First-principles data

aqueous conversion of [MoF(OH)3(H2O)2] (distorted octahedral, triplet) to [MoF(OH)3(H2O)] (trigonal bipyramidal, triplet), balanced with H2O(l)
functional: ωB97M-V/SMD//B3LYP-D4 with no outer waters
remark: not checked against measurements
standard Gibbs energy change at 25 °C: -5.3 kJ/mol

the aqueous conversion of [Al(C6H5O7)(OH)(H2O)2]⁻ (octahedral, singlet, ligand bound by 1 alcohol OH and 2 carboxyl O, protonated at coordinated alcohol O) to [Al(C6H5O7)(OH)(H2O)]⁻ (trigonal bipyramidal, singlet, ligand bound by 1 alcohol O and 2 carboxyl O, protonated at carboxyl O), balanced by liquid water; ligand, in any protonation state: citrate
functional: LC-ωPBE-D3(BJ)/SMD//B3LYP-D4 with no outer waters
remark: not checked against measurements
standard Gibbs energy change at 25 °C: 4.2 kJ/mol